compound & system & theory & remark & incorporation energy of ½Cl$_{2}$ into the O vacancy (initial charge +2, final charge +1, Fermi energy at the CBM, negative if exothermic) [eV] \\
\hline
substitutional Cl at the O site in a-InGaZnO with In:Ga:Zn = 1:1:2 & O site coordinated by two Zn (1.98, 2.13 Å) and two In (2.11, 2.21 Å) in the pristine host & HSE06 (relaxed in HSE06) & a learned potential made the glass; not checked against measurements; one site in one model & -2.43 \\